First-principles data

| crystal | symmetry | case | functional | remark | isotropic ¹¹⁵In hyperfine coupling a [MHz] | axial ¹¹⁵In hyperfine coupling b (A∥ = a + 2b) [MHz] |
|---|---|---|---|---|---|---|
| monoclinic ZnGaInO₄ | P2/m | (Fᵢ + W_{In}) complex, Ga and Zn ordered in rows, charge +1, spin 1/2, on the In site with 6 O at a mean 2.19 Å, about Cs symmetry, nucleus: In with 6 O at 2.14 to 2.24 Å, 3.31 Å from the atom with the most spin, mean of 2 alike | DD-PBE0 on HSE06 geometries | sensitive to the k-mesh; the isotropic part lacks core polarization | 511 | 6.16 |
| bixbyite In₂O₃ | - | (N_{O} + Mg_{In}) complex, charge +1, spin 1/2, on the In site with 6 O at a mean 2.19 Å, about C1 symmetry, nucleus: In with 5 O at 2.08 to 2.20 Å, 3.06 Å from the atom with the most spin | r2SCAN on HSE06 geometries | the isotropic part lacks core polarization | -21.0 | 1.31 |